Task: estimate the r2SCAN result for LaKP2S6 [P21/c, #14] (at 600 K).
Answer: 3rd-order/2nd-order force ratio in percent for thermal displacements with classical statistics 24, Γ_4ph as a percentage of Γ_total for heat-carrying phonons 12 and coherences' conductivity κ_C as a percentage of total lattice thermal conductivity 34

Task: estimate the r²SCAN+U result for AlFeMgO4 [P4122, #91] (at 600 K).
Answer: 3rd-order/2nd-order force ratio in percent for thermal displacements with classical statistics 19, Γ_4ph as a percentage of Γ_total for heat-carrying phonons 5 and coherences' conductivity κ_C as a percentage of total lattice thermal conductivity 12

Task: estimate the r2SCAN result for MoY2O6 [C2/c, #15] (at 600 K).
Answer: 3rd-order/2nd-order force ratio in percent for thermal displacements with classical statistics 20, Γ_4ph as a percentage of Γ_total for heat-carrying phonons 10 and coherences' conductivity κ_C as a percentage of total lattice thermal conductivity 42

Task: estimate the r²SCAN+U result for BaMo2(P2O7)2 [C2/c] (at 300 K).
Answer: 3rd-order/2nd-order force ratio in percent for thermal displacements with classical statistics 13, Γ_4ph as a percentage of Γ_total for heat-carrying phonons 18 and coherences' conductivity κ_C as a percentage of total lattice thermal conductivity 30

Q: What does r²SCAN+rVV10 give for BaCaMgSbAs [Cmc21] (at 600 K)?
A: The 3rd-order/2nd-order force ratio in percent for thermal displacements with classical statistics is 26, the Γ_4ph as a percentage of Γ_total for heat-carrying phonons is 11 and the coherences' conductivity κ_C as a percentage of total lattice thermal conductivity is 11.

Q: What does r2SCAN give for EuB4O7 [Pmn21] (at 600 K)?
A: The 3rd-order/2nd-order force ratio in percent for thermal displacements with classical statistics is 15, the Γ_4ph as a percentage of Γ_total for heat-carrying phonons is 9 and the coherences' conductivity κ_C as a percentage of total lattice thermal conductivity is 14.

Q: What does r²SCAN+rVV10 give for ordered Rb0.5Li0.5CeS2 [Cmcm, #63] (at 300 K)?
A: The 3rd-order/2nd-order force ratio in percent for thermal displacements with classical statistics is 19, the Γ_4ph as a percentage of Γ_total for heat-carrying phonons is 12 and the coherences' conductivity κ_C as a percentage of total lattice thermal conductivity is 5.

Task: estimate the r2SCAN result for 2H delafossite AlAgO2 (at 300 K).
Answer: 3rd-order/2nd-order force ratio in percent for thermal displacements with classical statistics 15, Γ_4ph as a percentage of Γ_total for heat-carrying phonons 12 and coherences' conductivity κ_C as a percentage of total lattice thermal conductivity 0.00